Calculated properties

a free-standing (111) film of 6 cation layers cut from monoclinic (P21/c) ZrO2, bare, doped with 1 Si for Zr per 49 Å² cell, dopants in the second cation layer / r2SCAN+rVV10 (remark: not checked against measurements; the k-mesh can miss a band edge) / ionization energy (IE) on the side nearer the dopant atoms: 6.84 eV / VBM depth below the far-side vacuum level: 6.86 eV / depth of the conduction band minimum below the vacuum level of the face near the dopants: 2.80 eV / electron affinity of the far surface: 2.82 eV / calculated band gap (counting any surface states): 4.04 eV
interstitial C at the metastable form of the coincidence interface of NiAl(110) with N-terminated wurtzite AlN(000-1), area per solute 0.93 nm², supercell with 8:11 surface cells, rotation angle 12.4°, in-plane strains in AlN of 3.7% and -2.7% / RPBE (remark: the same calculation in r2SCAN missed its lab check; an idealized interface, with no sites tried inside the AlN; the clean interface may be only metastable; the fracture surfaces are metastable; the conductor would break within itself first) / free-surface minus interface segregation energy per solute atom (Rice-Wang, negative = embrittling), with the solute on the NiAl fracture surface: -0.40 eV
pseudomorphic Si₀.₅Ge₀.₅/Si(001), Si atom (bonded to 3 Si at 2.34 to 2.35 Å and 1 Ge at 2.38 Å; 4.6 Å from the defect's centre; 7.7 Å into the Si0.5Ge0.5 from the other interface) at interstitial H (charge -1; 7.9 Å into the Si0.5Ge0.5 from the interface) in a stack / r2SCAN ΔSCF on HSE06 geometries (remark: atoms' shifts narrowly missed their lab check; one small model of the interface; the frozen core made Si's shifts 12% too large in test molecules) / ΔEB(Si 2p) with respect to the mean EB inside the Si₀.₅Ge₀.₅ without the defect: -0.27 eV
m-zirconium oxide, F-Nb pair (F_O–Nb_Zr), charge +1, spin 1/2, on the O site with 3 Zr at a mean 2.09 Å, about C1 symmetry, nucleus: F with 2 Zr at 2.15 to 2.28 Å and 1 Nb at 2.23 Å, part of the defect, 2.23 Å from the atom with the most spin / DD-PBE0 on HSE06 geometries / Fermi contact hyperfine constant for ¹⁹F: 5.31 MHz / axial component b of the fluorine-19 hyperfine interaction (A∥ = a_iso + 2b): 22.5 MHz / atomic spin population (Voronoi partitioning): 0.034 electrons
amorphous In-Ga oxide (In:Ga = 1:1), O atom (bonded to 3 In and 1 Ga; 3.18 Å from the defect) at an O vacancy (charge 0; the missing O was bonded to 2 In and 1 Ga; nearest metals Ga at 1.6 Å, In at 2.0 Å, In at 2.3 Å, In at 3.6 Å and In at 3.7 Å) / HSE06 on r2SCAN geometries (remark: such values missed their lab check; a learned potential made the glass) / ¹⁷O quadrupolar coupling constant C_Q: 1.37 MHz
amorphous oxide with a metal composition of In:Ga:Zn = 2:3:1, Ga atom (neighbours O at 1.79, 1.81 and 1.90 Å; H at 1.69 Å; nearest metal Ga at 3.11 Å; 1.69 Å from the defect) at an O vacancy holding two H (charge +2; as one H on metal and a hydroxyl; the missing O was bonded to 2 In and 1 Ga; nearest metals Ga at 1.8 Å, In at 2.1 Å, In at 2.5 Å, Ga at 2.9 Å and Zn at 3.1 Å) / LAK ΔSCF on r2SCAN geometries (remark: not checked against measurements; a learned potential made the glass; without the cell's charged background, about 0.2 eV higher per unit of positive charge) / XPS chemical shift ΔEb of the Ga 2p level relative to its mean in the defect-free film: 0.53 eV
intermediate in the aqueous cleavage of the Al-N bond of Al(NH2)2(NH3)-NHAl(NH2)2(NH3) (a cluster model of AlN) by H2O2 (keeping its O-O bond), 3 further explicit waters, etchant at 1 mol/L, a path on which the metal first binds the new group; at this point: with the bond whole and a new group other than water on the metal / B3LYP-D4/C-PCM / interatomic distance r(Al-N) for the bond to the departing group: 2.016 Å
solid Ga(iPr-guan)2H, hypothetical P21/c molecular crystal with 4 formula units in the primitive cell, packing taken from the Al analog / rev-vdW-DF2 / ρ_calc: 1.225 g/cm3 / lattice parameter along the unique axis: 9.023 Å
otherwise H-terminated 4H-SiC(0001̄) with bilayer steps, reaction H(g) + CH3* → CH4(g) (abstraction by a radical) at a surface Si atom at a step's edge, H* on an Si next to the site, 2.62 nm² cell / transition-state theory on rev-vdW-DF2//r2SCAN+rVV10 (remark: r2SCAN+rVV10 missed its lab check on barriers) / log10 of the reaction rate per free site in s⁻¹ from the gas at 1 Torr and 1100 °C: 3.3 / log10 of the reaction rate per free site in s⁻¹ from the gas at 1 Torr and 1350 °C: 3.6 / log10 of the reaction rate per free site in s⁻¹ from the gas at 1 Torr and 1600 °C: 3.9
SiH₃CH₃ adsorbed on a CoSi₂(111) slab, Si-terminated and precovered with 3.4 EtCp per nm², 1.49 nm² of surface per periodic cell / rev-vdW-DF2 (remark: the layer has a lower arrangement that the search missed) / Bader net charge Q_ads: 0.00 e / ΔΦ_ads: 0.02 eV / wavenumber of the stiffest harmonic adsorbate mode: 3028 1/cm
first-order saddle point along the gas-phase silylation pathway from InF₃ + SiH₂Cl₂ to In(SiHCl₂)F₂ + HF, singlet reaction channel / ωB97X-D3(BJ) / In-F distance (breaking bond): 2.16 Å / bond order (Mayer) of the In–F bond undergoing cleavage: 0.39 / H-Si distance (breaking bond): 1.90 Å / bond order (Mayer) of the H–Si bond undergoing cleavage: 0.42 / distance between the In and Si atoms of the bond being made: 2.82 Å / Mayer bond index for the forming In-Si bond: 0.35
cubic Sc2O3 (space group Ia-3), N on O's site next to Zr on Sc's site, in its lowest form at each charge / r²SCAN (remark: not checked against measurements) / relaxation volume in charge state +1 with the Fermi level at the valence band maximum: 4.3 Å^3 / charge-state +1 relaxation volume, Fermi level pinned to the conduction band edge: 5.6 Å^3
α-gallium(III) nitride, Fe-Li pair (Fe_Ga–Liᵢ), charge +1, spin 5/2, about Cs symmetry, nucleus: Ga with 4 N at 1.94 to 1.95 Å, 3.19 Å from the atom with the most spin, mean of 2 alike, the higher in isotropic coupling's size of 2 such / DD-PBE0 on HSE06 geometries (remark: the isotropic part lacks core polarization) / A_iso(⁶⁹Ga): 6.91 MHz / ⁶⁹Ga anisotropic hyperfine parameter b (A∥ = a + 2b): 1.04 MHz
reaction Ta(NH3)(Cp)* → Ta(Cp)* + NH3* on N-terminated ε-TaN(10-11) / r2SCAN+rVV10//rev-vdW-DF2 (remark: the same calculation in rev-vdW-DF2 missed its lab check; the barrier may be far too high, as the path may not begin at the reactant's lowest pose) / activation energy (Ea) relative to the adsorbed reactant state: 0.86 eV
amorphous In-Zn mixed oxide with a molar In-to-Zn ratio of 5:1, O atom (of a hydroxyl; neighbours In at 2.18 Å (which has 4 O), In at 2.32 Å (6 O), In at 2.32 Å (6 O); H at 0.979 Å; 0.98 Å from the defect) at interstitial H (charge -1; as a hydroxyl; nearest metals In at 2.4 Å, In at 2.7 Å, In at 2.8 Å, In at 2.8 Å and Zn at 3.2 Å) / HSE06 on r2SCAN geometries (remark: such values missed their lab check; a learned potential made the glass; it may ionize in a larger cell; metals trap two of the electrons, and in HSE06 such forms are almost never as stable as charge +1; includes a lasting rearrangement of the glass) / ¹⁷O quadrupolar coupling constant C_Q: -5.64 MHz / asymmetry ηQ of the quadrupole coupling tensor: 0.31
molybdenum interstitial in amorphous Na₂Si₂O₅, charge q = +2, average of all cells / r²SCAN (remark: a learned potential made the glass) / atoms-in-molecules charge of Mo at the migration TS: 1.38 e / net spin moment at the migration saddle point: 4 μ_B / nearest-neighbour distance of Mo at the migration saddle point: 2.02 Å / E_strain of the glass (transition state of migration): 4.66 eV